First-principles data

Compound & Space group & Case & Method & Result & measured \\
\hline
trigonal TiPtS$_{3}$Te & P3m1 & - & rev-vdW-DF2 & density of states within about 0.2 eV of the Fermi level 0.489 states/eV per atom & - \\
Cu2SnTe3 & Imm2 & +0.5% biaxial strain in the (010) plane & HSE06 & volume 29.2 Å³ per atom & - \\
tetragonal intermetallic FeNi$_{3}$ & I4/mmm & - & PBEsol & net moment 1.12 μB per atom & FeNi3 (Cu3Au type, Pm-3m): saturation moment per atom 1.2 μB (ordered, approximate) \\
tetragonal Cu$_{2}$ZnGeTe$_{4}$ & I$\bar{4}$2m & shear strain of +3.38% between the [001] and [100] directions & HSE06 & computed band gap 0.29 eV & - \\
tetragonal BeTl$_{2}$GeTe$_{4}$ & I$\bar{4}$2m & 100% unlike-species pairs, I$\bar{4}$2m ordering & PBEsol & volume 28.2 Å³ per atom & - \\
cubic sodium lead tantalum oxide NaPb$_{4}$Ta$_{3}$O$_{12}$ & Im$\bar{3}$m & - & HSE06 & mean electron mass 0.27 electron masses & - \\
hexagonal Cu$_{3}$GeTe$_{2}$ & P6$_{3}$/mmc & - & rev-vdW-DF2 & density of states within about 0.4 eV of the Fermi level 0.329 states/eV per atom & - \\
orthorhombic intermetallic BaAu & Pnma & - & r2SCAN+D3(BJ) & density of states within about 0.2 eV of the Fermi level 0.632 states/eV per atom & - \\
monoclinic C$_{6}$H$_{8}$P$_{2}$O$_{4}$S & P2$_{1}$/m & - & HSE12 & computed band gap 2.26 eV & - \\
orthorhombic Al$_{2}$BAs$_{3}$ & Imm2 & - & PET-MAD-S 1.6 (machine-learned potential) & volume 19.6 Å³ per atom & - \\
Co2AgAl3 & P3m1 & - & SevenNet-0 (machine-learned potential) & elastic constant C44 28.29 GPa; Poisson's ratio (Hill average) 0.370; longitudinal speed of sound in a polycrystal 5.475 km/s; transverse speed of sound in a polycrystal 2.489 km/s; elastic Debye temperature 340.7 K & - \\
trigonal ordered Cr$_{3}$Sn$_{0.5}$Si$_{0.5}$ & P3 & - & r2SCAN & computed band gap 0.00 eV & - \\
triclinic Rb$_{2}$Sb$_{2}$SSe$_{3}$ & P1 & - & r2SCAN & mean electron mass 0.53 electron masses & - \\
hexagonal iron magnesium germanide FeMg$_{6}$Ge$_{2}$ & P$\bar{6}$2m & (11$\bar{2}$0)-plane biaxial strain: -3% & PBEsol+DMFT & largest lasting moment of a d shell in the paramagnet 1.591 μB; largest instantaneous moment of a d shell 2.092 μB; mass enhancement of the quasiparticles 3.882 & - \\
tetragonal PtNiGeSi & P4mm & - & HSE06 & density of states within about 0.2 eV of the Fermi level 0.169 states/eV per atom; mean Fermi velocity 8.326 10⁵ m/s & - \\
wolframite InTaO$_{4}$ & - & (001)-plane biaxial strain: -1% & HSE06+BSE & binding energy of the lowest direct exciton 0.529 eV; refractive index at 589 nm with excitons 2.232 & - \\